According to r²SCAN+rVV10, C12H8N4Nd2O14 in C2/c has a formation energy from the elements of -1.14 eV per atom.